{"formula": "FeCdTl2Cl6", "sg": "P4mm", "xc": "r2SCAN+U+rVV10", "calculated least direct gap [eV]": 2.58, "calculated band gap with spin-orbit coupling [eV]": 2.58}
{"formula": "PuAgSrS3", "sg": "Cmcm", "xc": "hybrid DFT (HSE06)", "calculated band gap [eV]": 1.81}
{"formula": "C10H10ClNO4", "sg": "P21/m", "xc": "hybrid DFT (HSE06)", "calculated band gap [eV]": 3.98}
{"formula": "Ba3Pt3Ga8", "sg": "Immm", "xc": "DFT (r2SCAN)", "states at Fermi level with spin-orbit coupling [per eV per atom]": 0.26}
{"formula": "Rb2NpBr2Cl4", "sg": "I4/mmm", "xc": "r2SCAN+rVV10", "distance to the next valence band of its spin [eV]": 0.00}
{"formula": "NpAuRbS3", "sg": "Cmcm", "xc": "r2SCAN+rVV10", "electron density of states mass [m_e]": 6.5, "effective density of conduction states at 300 K [per cm³]": 4.2e+20, "distance to the next conduction band of its spin [eV]": 0.00, "distance to the conduction bottom of the other spin [eV]": 0.76, "hole mass [m_e]": 2.4, "hole density of states mass [m_e]": 2.1}
{"formula": "InZn16Sc2", "sg": "R3m", "xc": "DFT (r2SCAN)", "states at the Fermi level [per eV per atom]": 0.20}
{"formula": "C17H11MnN5S2", "sg": "C2/c", "xc": "r2SCAN+rVV10", "nearest neighbours (C–H) [Å]": 1.08, "nearest neighbours (C–N) [Å]": 1.18, "nearest neighbours (C–S) [Å]": 1.61, "nearest neighbours (Mn–N) [Å]": 2.02}
{"formula": "TmPtSi", "sg": "Pnma", "xc": "DFT (r2SCAN)", "states at Fermi level with spin-orbit coupling [per eV per atom]": 0.38}
{"formula": "SnAl2Ag2S6", "sg": "C2/m", "xc": "DFT (r2SCAN)", "r2SCAN gap without the coupling [eV]": 1.90}
{"formula": "ErSeI", "sg": "Pmmn", "xc": "r2SCAN+rVV10", "elastic constant (C44) [GPa]": 11.6, "elastic constant (C55) [GPa]": 13.3, "elastic constant (C66) [GPa]": 21.7}
{"formula": "Sc3O2N", "sg": "Immm", "xc": "DFT (r2SCAN)", "interband ε2 (3 eV)": 0.79, "interband ε2 (5 eV)": 2.1}